1. the reaction Mo(C6H6)(CO)* → Mo(C6H6)* + CO* on Mo(110) precovered with 8.0 O per nm², 1.12 nm² cell: r²SCAN+rVV10//rev-vdW-DF2 (remark: the same calculation in rev-vdW-DF2 missed its lab check on clean surfaces' barriers; the barrier may be too high, as the path starts above the reactants' lowest state; the layer rearranges into a higher form than its reference, and a lower one may exist) reverse reaction barrier with respect to separately adsorbed products 0.62 eV
2. Ce-doped o-ZrO₂ (Pca2₁) at 12.5% of the cation sites, with the dopants layered in successive adjacent cation planes perpendicular to b, Zr₂₈Ce₄O₆₄ cell at zero stress, most favorable ferroelectric switching path found without constraints in 32 formula units: r²SCAN+rVV10 (remark: not checked against measurements) transition-state energy for polarization switching, relative to the initial polar state 17.6 meV per formula unit
3. isolated neutral C–Ti diatomic system, ΔE = E_pair − ΣE_atom, lowest electronic state identified: scalar-relativistic MP2 (remark: not checked against measurements) pair potential V(r) at r = 0.35 Å 842.6 eV, pair potential V(r) at r = 0.4 Å 607.3 eV, pair potential V(r) at r = 0.45 Å 451.8 eV, pair potential V(r) at r = 0.5 Å 341.5 eV, pair potential V(r) at r = 0.6 Å 193.1 eV, pair potential V(r) at r = 0.7 Å 106.5 eV
4. pristine amorphous HfO₂, reaction HfCl4 → HfCl3* + Cl*, in-plane cell area 1.19 nm², pressure of the gas 10 Pa: transition-state theory on r²SCAN+rVV10 (remark: this method missed its lab check on sticking probabilities; an unconfirmed saddle; one patch of a glass that a learned potential made; other bonds change too; the adsorbed molecule has a nearly broken bond; the product can fall back, so it assumes a further step that takes 1 s; with estimated vibrations) log10 of the net rate per site in s⁻¹ at 150 °C, for this reaction in the absence of competing ones 3.2, log10 of the net rate per site in s⁻¹ at 250 °C, for this reaction in the absence of competing ones 2.6, log10 of the net rate per site in s⁻¹ at 350 °C, for this reaction in the absence of competing ones 2.2, log10 of the net rate per site in s⁻¹ at 450 °C, for this reaction in the absence of competing ones 1.9